First-principles data

TiTa2NbC4 (space group P2/m), neutral Ti vacancy, 32-atom cell, from the pure elements by rSCAN (remark: doubtful: it includes the strain energy of another functional's geometry) → ΔE_f 5.60 eV
GaAlO₃ (space group #8), N incorporated on the O sublattice (next to 3 Ga), doped with 16.7% nitrogen by DFT-PBE → lattice constant a 12.30 Å, b 3.036 Å, lattice constant c 5.801 Å, mean distance between the dopant and its 3 nearest neighbours 1.921 Å, ΔV/V (per-atom volumes) 2.477 %
TiGe₂O₆ (space group #5) by DFT (LDA) (remark: doubtful: it includes the strain energy of another functional's geometry) → E_f -2.29 eV atom⁻¹
InGaO3 (space group R-3), neutral In vacancy, 40-atom cell by DFT (r2SCAN) → net magnetic moment of the simulation cell (spin only) 3 μ_B, largest atomic spin magnetic moment 0.631 μ_B